Calculated properties

r2SCAN+rVV10 gives an initially pristine α-quartz SiO2(0001) siloxane surface in which 4.9 oxygen atoms per nm² have each been exchanged for 2 Cl (surface unit cell of 1.44 nm²) (remark: a rebuilt layer, which a real surface needn't reach; from a provisional projection) a mean Cl-Si ICOHP for added chlorine bonded to 1 Si of -8.19 eV and a mean ICOBI per Cl–Si bond, added Cl with 1 Si neighbors of 0.92.